Crystal	Symmetry	System	Theory	Remark	Result
Ge–Cl bond cleavage in Ge(OH)₃-Cl by F⁻ in aqueous solution	-	3 further explicit waters, etchant at 1 mol/L, associative path	ωB97M-V/SMD//B3LYP-D4	this method missed its lab check	gas-phase ΔE_el part of the activation Gibbs energy at 25 °C -142.6 kJ/mol; continuum solvation contribution to the Gibbs energy of activation at 25 °C 88.7 kJ/mol; ZPE correction to the activation free energy at 25 °C 14.9 kJ/mol; thermal enthalpy contribution to ΔG‡ at 25 °C -5.7 kJ/mol; activation entropy term −TΔS‡ at 25 °C 66.3 kJ/mol
Si3N4	P63/m	β-Si3N4-type structure, in tension along [2-1-10], other stresses relaxed	r2SCAN	-	transverse strain ε_⊥ orthogonal to [0001] and the load under an applied tensile strain of 15% -5.9 %; transverse strain ε_⊥ orthogonal to [0001] and the load under an applied tensile strain of 17.5% -6.7 %; transverse strain ε_⊥ orthogonal to [0001] and the load under an applied tensile strain of 20% -7.5 %; transverse strain ε_⊥ orthogonal to [0001] and the load under an applied tensile strain of 21.6% -8.0 %; transverse strain ε_⊥ orthogonal to [0001] and the load under an applied tensile strain of 22.5% -8.3 %; transverse strain ε_⊥ orthogonal to [0001] and the load under an applied tensile strain of 23.1% -7.8 %
hydroxylated (-111) surface of monoclinic HfO₂ with 2.3 terminal and 2.3 bridging OH groups per nm²	-	C atom (in C12H14Hf; bonded to 3 C and Hf; C-C 1.41 to 1.49 Å, C-Hf 2.61 Å) of the adsorbed product of the step O-H* + O-Hf(MeCp)2(OMe)* → (O)2Hf(MeCp)2* + MeOH (earlier: Hf(MeCp)2Me(OMe) binds at O-H and loses Me as CH4), coverage 0.76 per nm²	r2SCAN ΔSCF on r2SCAN+rVV10 geometries	not checked against measurements; the product may have lower forms	core-level C 1s binding-energy shift (relative to C bonded to 3 C and Hf in gaseous Hf(MeCp)2Me(OMe)) 0.14 eV; initial-state part of the C 1s shift (relative to C bonded to 3 C and Hf in gaseous Hf(MeCp)2Me(OMe)) 1.17 eV; final-state (screening) part of the C 1s shift (relative to C bonded to 3 C and Hf in gaseous Hf(MeCp)2Me(OMe)) -1.03 eV
Ge1 Ni1 Y1	Pnma	r2SCAN structure, axes b < a < c	HSE06	-	ballistic conductance per unit area across the (111) plane 0.523 ×10¹⁵ S/m²